Computed values

At the CCSD(T)//ωB97X-D3(BJ) level, the gas-phase dissociation ZnEt(iPr) → Zn(iPr) + C2H5 (remark: not checked against measurements) shows a BDE(0 K) of 2.85 eV. According to r2SCAN+rVV10//rev-vdW-DF2, SiH₄ adsorbate on tetragonal MoSi₂(112) (Si termination) precovered with (CH₃)₃CN at 2.4 nm⁻² (in-plane cell area 1.65 nm²) (remark: the same calculation in rev-vdW-DF2 missed its lab check on clean surfaces) has a surface binding energy of the adsorbate, Eb (negative if bound) of -0.26 eV.